Formula  Symmetry  Case  expt.  Method  Result
Ca2Pt(OH)2S2  C2/m  -  -  r²SCAN  weighted surface energy γ̄ (Wulff shape) 0.45 J/m^2; surface area fraction of the dominant form on the equilibrium crystal shape 40 %; equilibrium crystal shape (ECS) flatness 1.34; degree of elongation of the equilibrium particle shape 1.8; Wadell sphericity of the Wulff polyhedron 0.82; E_form (5 nm NP) -1.657 eV atom⁻¹
chalcopyrite CdSnAs2  I-42d  no spin  CdSnAs2 (chalcopyrite, I-42d): density 5.72 g/cm³  r²SCAN+rVV10  mass density 5.65 g/cc; crystal binding energy relative to isolated atoms 2.91 eV atom⁻¹; density of states at the Fermi energy 0.001 per eV per atom
Hf4TaN4H  I4/m  -  -  PBEsol  modulus of elasticity in shear 161 GPa; E 403 GPa
NaMn2FeO6  P63/mcm  -  -  r²SCAN+U  mass density 3.76 g/cc; signed distance to the hull of all other phases (positive above) 48 meV/atom